First-principles data

ordered Cd0.5Zn0.5Te in No. 160, 1 GPa; DFT-PBE; theoretical minimum direct band gap: 0.689 eV
SiGe in Pmma; DFT-HSE06; theoretical minimum direct band gap: 1.208 eV
ordered CdCl0.5Br1.5, sheet; DFT-PBEsol; theoretical minimum direct band gap: 3.598 eV
MgCd2ZnTe4 in P3m1; PBE0; theoretical minimum direct band gap: 2.543 eV